Computed values

monoclinic CoRuSb4 [P2/m] by r2SCAN → number of 5p electrons per antimony atom in filled states 3.2, occupied Sb 5p band centre relative to the VBM -3.34 eV
tetragonal Co2NiZnC [P4/mmm] by r2SCAN → size of the Ni NMR quadrupolar coupling CQ 6.39 MHz, Ni NQR frequency ν_NQR (highest line) 3.20 MHz, principal EFG component Vzz at the Zn site -1.18 ×10²¹ V/m², asymmetry parameter of the electric field gradient at Zn 0.00, size of the Zn NMR quadrupolar coupling CQ 3.48 MHz, Zn NQR frequency ν_NQR (highest line) 1.04 MHz
monoclinic CaW2O6 [C2/m] by r²SCAN+U shifted to the HSE06 gap → refractive index at 589 nm at 13° to the c axis 2.05, refractive index for 589 nm light polarised parallel to the b-axis 2.39, principal refractive index at 589 nm (15° from a) 2.69
orthorhombic BiAuO3 [Pnma] by r²SCAN+rVV10 → hole density-of-states effective mass 16 m_0, valence band effective density of states Nv at room temperature 1.7e+21 cm^-3, valence-band separation Ev1 − Ev2 0.00 eV